| Crystal | Functional | Result | measured |
|---|---|---|---|
| TlSe-type thallium indium diselenide | DFT (PBEsol) | a-axis lattice constant 7.987 Å; unit-cell parameter c 6.815 Å; density ρ 7.290 g/cc; mean distance to the closest neighbouring atom 2.816 Å | a = 8.084, c = 6.844 Å (TlSe type, 298 K, X-ray powder diffraction), density = 7.18 g/cm³ (tetragonal, single crystal, 293 K) |
| L12 hafnium trialuminide | PET-OMAD-S (machine-learned potential) | mean atomic volume 16.7 Å3/atom | - |